Simulation summary

According to r2SCAN0, triclinic ordered Ag2ZnSiSe1.5S2.5 (space group #1) (+1.5% uniaxial strain along [100]) has a calculated minimum vertical band gap of 3.578 eV.